Simulation summary

crystal & space group & case & method & remark & result \\
\hline
As4 Fe1 Si4 & P1 & Ge substitutional on As (GeAs), 1a (0.33, 0.23, 0.77), allowed μi giving the lowest defect ΔHf & r2SCAN with HSE06 band edges & further charges may be stable & formation energy for EF in the middle of the band gap 0.91 eV \\
barium gallium arsenide (BaGa2As2) & P21/c & (121)-oriented surface, outermost layer Ga, subsurface Ga and BaGaAs, from the bulk band edges & HSE06 hybrid DFT & - & electron affinity χ 2.37 eV \\
monoclinic zirconium(IV) oxide & P21/c & Al-N pair (AlZr–NO) & HSE06 hybrid DFT & shallow levels aren't counted & lowest stable q -2 e \\
TiTaC2 & P4/mmm & dilute Cu solute & r2SCAN meta-GGA & it replaces C; with a chemical potential of -0.82 eV for the replaced atom & enthalpy of solution from the pure element 2.33 eV \\
F1 O4 P1 Zr1 & C2/c & Al substitutional on Zr (AlZr), at the chemical potential limit most favorable to the defect & r2SCAN with HSE06 band edges & further charges may be stable & formation energy for EF in the middle of the band gap 0.67 eV \\
Sb & Pm-3m & (210) surface, ending in Sb over Sb & r2SCAN+rVV10 & - & γ_surf 0.52 J m⁻² \\
cubic antiperovskite Ba3SnO & - & (100)-oriented surface, outermost layer BaSn, subsurface Ba2O & r2SCAN+rVV10 & - & electron work function 2.99 eV \\
scheelite-type lithium scandium tetrafluoride & - & (101)-oriented surface, outermost layer F, subsurface F, Li and F, from the bulk band edges & r2SCAN meta-GGA & - & electron affinity χ 2.82 eV \\
tetragonal Ba2YCu3O6 & P4/mmm & Ba and Y on each other's sites, charge: 0 & r2SCAN meta-GGA & - & ΔE for site exchange of a nearby atom pair 2.19 eV \\
strontium oxide (SrO3) & Aea2 & F substitutional on O (FO), Wyckoff site 8b, x = 0.12, y = 0.14, z = 0.62, at equilibrium with the host's decomposition phases & r2SCAN with HSE06 band edges & further charges may be stable; Its formation energy is below zero at every Fermi level, so either the crystal takes up this defect in bulk, or a competing phase that would limit it isn't listed & E_f(q = 0, EF = E_VBM) -0.38 eV; E_f(q = -1, EF = E_VBM) 1.34 eV \\
Sr4SbAsO & I4mm & Sb vacancy & r2SCAN+rVV10 with HSE06 band edges & - & emission bandwidth at room temperature for electron capture by a center of charge +2 0.30 eV \\
magnesium mercury cadmium selenide (MgHgCd2Se4) & I-42m & In substitutional on Cd (InCd), at the chemical potential limit most favorable to the defect & r2SCAN+rVV10 with HSE06 band edges & - & formation energy for EF in the middle of the band gap -0.34 eV \\
Sr3Zn2In4 & C2/m & (100) surface, ending in half a plane of Sr over In & r2SCAN meta-GGA & - & electron work function 2.62 eV \\
ordered Cd0.5Zn0.5Se & R3m & antisite Se on the Zn sublattice (SeZn), at the chemical potential limit most favorable to the defect & r2SCAN+rVV10 with HSE06 band edges & - & E_f(q = +2, EF = E_VBM) 1.22 eV; E_f(q = +1, EF = E_VBM) 1.14 eV; E_f(q = 0, EF = E_VBM) 1.49 eV; E_f(q = -1, EF = E_VBM) 2.89 eV; E_f(q = -2, EF = E_VBM) 4.35 eV \\
ZrTe3 (zirconium tritelluride) & P21/m & - & r2SCAN+rVV10 & - & geometric thickness of one layer (without vdW radii) 6.82 angstrom; strain ε of the layer when freed from the bulk 0.0 %; stacking period per layer in the parent crystal 10.15 angstrom; shortest interlayer contact 4.17 angstrom \\
Fe7C3 & Pnma & dilute Sb solute & r2SCAN meta-GGA & it replaces C & enthalpy of dissolution per solute atom at saturation 3.24 eV; volume change 22.8 Å³ per solute atom \\